First-principles data

When monoclinic ZrO2 (P21/c) with 3.12% of its metal sites occupied by Sn and 3.12% of its O sites empty, the vacancies being uncompensated (cell and ions relaxed to zero stress, single Zr31SnO62 SQS cell) is calculated with DFT-LDA (remark: not checked against measurements), the calculated band gap (counting any defect levels) is 1.48 eV.
We ran GGA-PBEsol on tetragonal (P42/nmc) ZrO2 with La on 12.5% of the cation sites and compensating vacancies on 3.12% of the O sites, with the dopants filling adjacent cation planes in turn, normal to the polar phase's a axis (fully relaxed Zr28La4O62 supercell) (remark: not checked against measurements; the tetragonal cell is distorted, and is tetragonal only on average) and found that its calculated band gap (counting any defect levels) is 3.88 eV.
When rock salt Al0.75Sc0.25N with compensating vacancies on 4.17% of the cation sites and compensating vacancies on 4.17% of the N sites (cell and ions relaxed to zero stress, single Al34Sc12N46 SQS cell) is calculated with HSE06 on r2SCAN+rVV10 geometries (remark: this method missed its lab check), the calculated band gap (counting any defect levels) is 2.65 eV.
We ran HSE on wurtzite Al0.83Sc0.17N with 50% Ga on the cation sublattice (cell and ions relaxed to zero stress, single Ga24Al16Sc8N48 SQS cell) (remark: this method missed its lab check) and found that its calculated band gap (counting any defect levels) is 4.17 eV.
We ran DD-PBE0 on r2SCAN+rVV10 geometries on a periodic (001) heterostructure of rutile-structured TiO2 and SiO2 (3 and 3 cation planes in turn, stress-free, space group Amm2) (remark: not checked against measurements) and found that its calculated band gap is 3.39 eV.
We ran HSE06 on r2SCAN+rVV10 geometries on polar orthorhombic ZrO2 (S.G. 29, Pca21), 3.12% O site vacancies, uncompensated (Zr32O62 cell, film with (111) orientation at -2% equibiaxial strain) (remark: not checked against measurements) and found that its calculated band gap (counting any defect levels) is 2.29 eV.
We ran HSE on wurtzite-type GaN containing O at 6.25% of anion sites and charge-balancing cation vacancies at 2.08% of cation sites (fully relaxed Ga47N45O3 supercell) (remark: this method missed its lab check) and found that its calculated band gap (counting any defect levels) is 2.69 eV.
When wurtzite GaN with 8.33% In on the cation sublattice (cell and ions relaxed to zero stress, single Ga44In4N48 SQS cell) is calculated with HSE06 on r2SCAN+rVV10 geometries (remark: this method missed its lab check), the calculated band gap (counting any defect levels) is 2.93 eV.
We ran HSE06 on r2SCAN+rVV10 geometries on wurtzite AlN with 16.7% B on the cation sublattice (cell and ions relaxed to zero stress, single Al40B8N48 SQS cell) (remark: this method missed its lab check) and found that its calculated band gap (counting any defect levels) is 5.76 eV.
We ran HSE on wurtzite Al0.75Sc0.25N with 4.17% La on the cation sublattice (cell and ions relaxed to zero stress, single Al34Sc12La2N48 SQS cell) (remark: this method missed its lab check) and found that its calculated band gap (counting any defect levels) is 4.27 eV.
We ran GGA-PBEsol on ZrO2 in the polar orthorhombic Pca2_1 structure with V replacing 12.5% of the cations and 3.12% of the cation sites left empty for charge compensation (cell and ions relaxed to zero stress, single Zr27V4O64 SQS cell) (remark: not checked against measurements) and found that its calculated band gap (counting any defect levels) is 2.13 eV.
We ran r2SCAN+rVV10 on Lu/Ta co-doped orthorhombic Pbcn Hf0.5Zr0.5O2 with 12.5% Lu and 12.5% Ta on the cation sites (cell and ions relaxed to zero stress, single Hf12Zr12Lu4Ta4O64 SQS cell) (remark: not checked against measurements) and found that its calculated band gap (counting any defect levels) is 4.51 eV.
We ran GGA-PBEsol on the layered Ruddlesden-Popper perovskite Ca2HfO4 (Pbca (No. 61), (001) film strained biaxially by +2%) (remark: not checked against measurements) and found that its calculated band gap is 4.16 eV.
When a 4-layer stack of GaSe in AbbA BccB CaaC AbbA stacking (stacking listed bottom to top, anions in uppercase) is calculated with HSE06 on r2SCAN+rVV10 geometries (remark: not checked against measurements), the calculated band gap is 2.12 eV.
We ran HSE06 on r2SCAN+rVV10 geometries on polar o-Hf0.5Zr0.5O2 with 6.25% of the cations replaced by Ge (+1% biaxially strained (001) film, disorder represented by a single Hf15Zr15Ge2O64 SQS, concerted polarization flip, polar and spacer layers exchanging roles) and found that its calculated band gap (at the transition state) is 5.64 eV.
We ran HSE06 on r2SCAN+rVV10 geometries on polar o-ZrO2 with 6.25% of the cations replaced by Ti (0% biaxially strained (001) film, disorder represented by a single Zr30Ti2O64 SQS, concerted polarization flip, polar and spacer layers exchanging roles) and found that its calculated band gap (at the transition state) is 4.89 eV.